With r2SCAN, we obtain for tetragonal Sc2RhGa8 in P4/mmm, #123 a volume-normalised absorption cross-section of a small spherical particle in water over 400–700 nm of 11 μm²/μm³ and a volume-normalised absorption cross-section of a small spherical particle in water over 700–1350 nm of 4.1 μm²/μm³.
With r2SCAN, we obtain for trigonal Ba3BiTe2O9 in P-3m1, #164 a volume-normalised absorption cross-section of a small spherical particle in water over 400–700 nm of 8.6 μm²/μm³ and a volume-normalised absorption cross-section of a small spherical particle in water over 700–1350 nm of 6.8 μm²/μm³.
With r2SCAN, we obtain for Sc2RuRh in Fm-3m a volume-normalised absorption cross-section of a small spherical particle in water over 400–700 nm of 18 μm²/μm³ and a volume-normalised absorption cross-section of a small spherical particle in water over 700–1350 nm of 7.0 μm²/μm³.
With r2SCAN, we obtain for tetragonal MnRhAu2 in P4/mmm, #123 a volume-normalised absorption cross-section of a small spherical particle in water over 400–700 nm of 13 μm²/μm³ and a volume-normalised absorption cross-section of a small spherical particle in water over 700–1350 nm of 5.0 μm²/μm³.
With r2SCAN, we obtain for trigonal ordered Hf1.5Zr0.5N in P-3m1, #164 a volume-normalised absorption cross-section of a small spherical particle in water over 400–700 nm of 17 μm²/μm³ and a volume-normalised absorption cross-section of a small spherical particle in water over 700–1350 nm of 7.1 μm²/μm³.
Calculations on cubic YPt7 in Fm-3m, #225 with r2SCAN yield a volume-normalised absorption cross-section of a small spherical particle in water over 400–700 nm of 19 μm²/μm³ and a volume-normalised absorption cross-section of a small spherical particle in water over 700–1350 nm of 2.8 μm²/μm³.
Calculations on trigonal BaLaAl2Ge2 in P-3m1, #164 with r2SCAN yield a volume-normalised absorption cross-section of a small spherical particle in water over 400–700 nm of 14 μm²/μm³ and a volume-normalised absorption cross-section of a small spherical particle in water over 700–1350 nm of 7.6 μm²/μm³.
With r2SCAN, we obtain for monoclinic Mg8Sn2Si in C2/m, #12 a volume-normalised absorption cross-section of a small spherical particle in water over 400–700 nm of 10 μm²/μm³ and a volume-normalised absorption cross-section of a small spherical particle in water over 700–1350 nm of 4.7 μm²/μm³.
Calculations on orthorhombic Ca6PtAg in Amm2, #38 with r2SCAN yield a volume-normalised absorption cross-section of a small spherical particle in water over 400–700 nm of 59 μm²/μm³ and a volume-normalised absorption cross-section of a small spherical particle in water over 700–1350 nm of 5.9 μm²/μm³.
Calculations on Rh2PdSi in P4/mmm with r2SCAN yield a volume-normalised absorption cross-section of a small spherical particle in water over 400–700 nm of 17 μm²/μm³ and a volume-normalised absorption cross-section of a small spherical particle in water over 700–1350 nm of 4.1 μm²/μm³.
Calculations on monoclinic Hf6C3O2N in C2/m, #12 with r2SCAN yield a volume-normalised absorption cross-section of a small spherical particle in water over 400–700 nm of 40 μm²/μm³ and a volume-normalised absorption cross-section of a small spherical particle in water over 700–1350 nm of 4.1 μm²/μm³.
With r2SCAN, we obtain for monoclinic CaYAg6 in C2/m, #12 a volume-normalised absorption cross-section of a small spherical particle in water over 400–700 nm of 34 μm²/μm³ and a volume-normalised absorption cross-section of a small spherical particle in water over 700–1350 nm of 4.8 μm²/μm³.